Simulation summary

Task: estimate the RPBE result for an isolated Au adatom on 2 ML of pseudomorphic Au on Ru(0001) (remark: the same calculation in r2SCAN+rVV10 missed its lab check on metal adatoms; the adatom is metastable, as it's lower once it enters or rearranges the surface; the added element's arrangement is assumed).
Answer: E_b of the adatom relative to the free atom (negative = bound) -1.911 eV

Task: estimate the RPBE result for the Ru monomer on Cu(100) with a quarter of the first-layer atoms replaced by Pt (remark: the same calculation in r2SCAN+rVV10 missed its lab check on metal adatoms; the adatom is metastable, as it's lower once it enters or rearranges the surface; the added element's arrangement is assumed).
Answer: E_b of the adatom relative to the free atom (negative = bound) -3.337 eV

Task: estimate the GGA-PBEsol result for an individual Mn atom on the (110) surface of W (remark: the same calculation in r2SCAN+rVV10 missed its lab check on metal adatoms).
Answer: E_b of the adatom relative to the free atom (negative = bound) -3.974 eV

Task: estimate the RPBE result for the W monomer on Mo(110) with a quarter of the first-layer atoms replaced by Si (remark: the same calculation in r2SCAN+rVV10 missed its lab check on metal adatoms; the added element's arrangement is assumed).
Answer: E_b of the adatom relative to the free atom (negative = bound) -5.676 eV

Task: estimate the GGA-PBEsol result for an isolated Ir adatom on Ir(111) with 0.25 ML of Bi substituted into the surface layer (remark: the same calculation in r2SCAN+rVV10 missed its lab check on metal adatoms; the adatom is metastable, as it's lower once it enters or rearranges the surface; the added element's arrangement is assumed).
Answer: E_b of the adatom relative to the free atom (negative = bound) -6.094 eV

Task: estimate the rev-vdW-DF2 result for a single C adatom on clean TiN(100) (remark: not checked against measurements).
Answer: E_b of the adatom relative to the free atom (negative = bound) -5.607 eV

Q: What does RPBE give for the Mo monomer on Ta(110) with a quarter of the first-layer atoms replaced by Pt (remark: the same calculation in r2SCAN+rVV10 missed its lab check on metal adatoms; the added element's arrangement is assumed)?
A: The E_b of the adatom relative to the free atom (negative = bound) is -4.560 eV.

Task: estimate the RPBE result for an individual Cu atom on the (110) surface of Rh (remark: the same calculation in r2SCAN+rVV10 missed its lab check on metal adatoms).
Answer: E_b of the adatom relative to the free atom (negative = bound) -3.125 eV

Task: estimate the r2SCAN+rVV10 result for a single Ru adatom on Co(0001) with Ge in a quarter of its top layer (remark: this method missed its lab check on metal adatoms; functionals disagree on its spin; the added element's arrangement is assumed).
Answer: E_b of the adatom relative to the free atom (negative = bound) -4.168 eV

Task: estimate the r2SCAN+rVV10 result for a single Pt adatom on monolayer MoS2 (remark: this method missed its lab check on metal adatoms).
Answer: E_b of the adatom relative to the free atom (negative = bound) -3.106 eV

Task: estimate the rev-vdW-DF2 result for a single Rh adatom on F-terminated Si(111) (one F per surface Si atom) (remark: the same calculation in r2SCAN+rVV10 missed its lab check on metal adatoms; it lies within the top layers, so is no ordinary adatom; an idealized termination).
Answer: E_b of the adatom relative to the free atom (negative = bound) -5.063 eV